[r2SCAN on HSE06 geometries] baddeleyite-type hafnium dioxide, Mg substituting for Hf complexed with S substituting for O (Mg_Hf–S_O), charge -1, spin 1/2, on the O site with 3 Hf at a mean 2.08 Å, about C1 symmetry, nucleus: O with 3 Hf at 2.08 to 2.14 Å, 3.0 Å from the atom with the most spin (remark: this charge is never the stable one): ¹⁷O quadrupolar coupling constant C_Q = 1.53 MHz, Voronoi spin population of the atom = 0.031 electrons
[HSE06 on r2SCAN geometries] amorphous phase of In-Ga-Zn-O with 3:2:1 cation stoichiometry, O atom (bonded to 1 In and 2 Ga at 1.85 to 2.27 Å), defect-free, quenched sample 7 (remark: such values missed their lab check; a learned potential made the glass): C_Q (e²qQ/h) of ¹⁷O = 2.93 MHz
[r2SCAN] gallium(III) nitride (GaN), In substituting for Ga complexed with a vacant N site (In_Ga–Va_N), in its lowest form at each charge (remark: not checked against measurements): V_rel (q = +1, E_F = VBM) = 4.8 Å3, relaxation volume for q = +1, E_F at the CBM = 10.5 Å3, formation energy shift per percent of tensile biaxial (001) strain, q = +1, at E_F = E_V = -98 meV/%, dE_f/dε for uniaxial stress ∥ [100] (ε > 0 in tension, q = +1, E_F = E_VBM, min. over orientations) = -56 meV/%, upper limit over orientations of the formation energy vs. tensile strain slope, uniaxial stress along [100], charge +1, Fermi energy at the valence band edge = -21 meV/%
[HSE06] missing oxygen atom with 2 added hydrogen atoms near the interface of o-HfO2(100) on a-SiO2, 0.7 Å into the orthorhombic HfO2 from interface 1 (remark: one site in one model): net spin magnetic moment in charge state -2 = 0.00 μ_B
[r2SCAN] germanium monotelluride (GeTe) (R3m, rhombohedral), polar rhombohedral structure, in compression along [10-10], other stresses relaxed (remark: past the first instability in r2SCAN): transverse strain perpendicular to the loading direction and to [-12-10] at 24% compressive strain = 12.8 %
[DD-r2SCAN + one-dimensional multiphonon theory with HSE06 coupling] aluminium nitride (AlN), Ta substituting for Al (Ta_Al), net spin 2 μB at charge 0 and 3 μB at charge -1 (remark: the carrier changes its orbital on the way; from an extrapolated curve; such values missed their lab check badly, and real capture can be far faster): direct MPE electron capture cross section at 300 K (initial charge 0) = 6.5e-14 cm²
[PW6B95-D3(BJ)//ωB97X-D3(BJ)] gas-phase protolysis Al(CH3CH(CH3)O)(CH3)F + HF → Al(CH3CH(CH3)O)F2 + CH4 (remark: the same calculation in ωB97M-V missed its lab check on activation energies): Δ‡H at 298 K (singlet PES, referenced to separated reactants) = -17.2 kJ/mol
[LAK on r2SCAN geometries] a-InGaZnO4 (cooling rate 3 K/ps), In atom (bonded to 6 O; to 5 O without the defect; 3.68 Å from the defect) at an O vacancy (charge +2; the missing O was bonded to 3 Ga; nearest metals Ga at 1.6 Å, Ga at 2.1 Å, Ga at 2.7 Å, Ga at 2.7 Å and In at 3.2 Å) (remark: such values missed their lab check, which had only other elements; a learned potential made the glass; includes a lasting rearrangement of the glass): ¹¹⁵In C_Q = -190 MHz
[RPBE//rev-vdW-DF2] decomposition of surface-bound CH3CH2I to surface-bound CH2CH2I and H on Mo(110) with 3.6 coadsorbed PF3 per nm², 1.12 nm² cell (remark: any barrier to entering the layer is left out; the saddle is mainly another motion than the bond's breaking; further bonds break past the saddle): TS energy vs. gas-phase reactant = -0.12 eV
[LAK on r2SCAN geometries] amorphous phase of In-Ga-Zn-O with 2:1:2 cation stoichiometry, O atom (bonded to 3 In and 1 Ga; 2.81 Å from the defect) at an O vacancy (charge 0; the missing O was bonded to 2 In, 1 Ga and 1 Zn; nearest metals Zn at 1.5 Å, Ga at 1.6 Å, In at 2.7 Å, In at 2.7 Å and Zn at 3.2 Å) (remark: such values missed their lab check; a learned potential made the glass): C_Q (e²qQ/h) of ¹⁷O = -1.16 MHz
[r2SCAN] amorphous Ga-Zn oxide (Ga:Zn = 1:1), O atom (bonded to 2 Ga and 1 Zn; 2.88 Å from the defect) at an O vacancy holding one H (charge +1; as H on metal; the missing O was bonded to 1 Ga and 2 Zn; nearest metals Zn at 1.7 Å, Zn at 2.0 Å, Ga at 2.9 Å, Ga at 3.0 Å and Ga at 3.4 Å) (remark: such values missed their lab check; a learned potential made the glass): C_Q (e²qQ/h) of ¹⁷O = -4.75 MHz, quadrupolar asymmetry parameter η_Q = 0.85
[r2SCAN on r2SCAN+rVV10 geometries] hydroxylated wurtzite ZnO(0001) (5.6 bridging OH/nm²), surface Zn atom (bonded to 4 O; 1.3 Å below the adsorbate-free surface's top heavy atom; one of 2 alike) beside intact adsorbed SiH2Cl2, coverage 0.92 per nm² (remark: the slab has an unscreened polarization field; at best metastable, as a reacted form is lower; a bond of the surface opens): ground-state q_Bader(Zn) = 1.30 e, Zn Bader charge (core-hole state, incl. hole charge) = 1.88 e, range of initial-state Zn 2p3/2 core-level shifts among like atoms (max − min) = 0.22 eV
[HSE06-D3(BJ)//r2SCAN+rVV10 with a CCSD(T) cluster correction] OH-terminated α-cristobalite SiO2(101) with 4.9 OH nm⁻² as single silanols, reaction O-Al(NMe2)2* + NH3 → O-Al(NH2)(NMe2)* + HNMe2 (co-reactant's ligand exchange; following O-H* + Al(NMe2)3 → O-Al(NMe2)2* + HNMe2; the grafted Al is bonded to one O and one OH of the surface), 1.63 nm² cell (remark: not checked against measurements): E(separated products) − E(separated reactants) = 0.80 eV, reaction energy from isolated reactants to adsorbed products (before desorption) = -1.11 eV, volatile by-product desorption energy = 1.91 eV
[transition-state theory with Eckart tunneling on PW6B95-D3(BJ)//ωB97X-D3(BJ)] gas-phase ligand exchange Rh(Me-amd)(CO)2 + AlCl3 → RhCl(CO)2 + Al(Me-amd)Cl2, Me-amd: N,N'-dimethylacetamidinate (remark: not checked against measurements; in ωB97M-V at 300 °C it's limited by collisions, so only an upper bound; overstated, as the saddle lies below the reactants; the pair may be trapped as a complex): log10 of the high-pressure-limit rate constant (cm³ molecule⁻¹ s⁻¹) at 100 °C = -9.6, log10 of the high-pressure-limit rate constant (cm³ molecule⁻¹ s⁻¹) at 200 °C = -9.6, log10 of the high-pressure-limit rate constant (cm³ molecule⁻¹ s⁻¹) at 300 °C = -9.5, log10 of the high-pressure-limit rate constant (cm³ molecule⁻¹ s⁻¹) at 400 °C = -9.5
[PBEsol ΔSCF on r2SCAN geometries] h-boron nitride, C substituting for N (C_N), at the measured lattice, charge +1, atom: N with 3 B at 1.43 to 1.46 Å, 2.5 Å from the defect (remark: such values missed their lab check; less sure, as charge may have moved towards the hole): N 1s core-level shift (CLS) referenced to the ideal bulk crystal = 0.56 eV
[HSE06 + transition-state theory with r2SCAN prefactors] an O vacancy in amorphous In-Ga oxide (In:Ga = 1:1), mean over sites (remark: a learned potential made the glass; not checked against measurements): log₁₀ Γ_v (Γ_v in s⁻¹), minimum-barrier vacancy hop, charge +2, T = 100 °C = 3.5